First-principles data

CaPtGa₂ (space group Cmcm, No. 63), neutral vacant Pt site, Pt-rich / r2SCAN meta-GGA / formation enthalpy 2.76 eV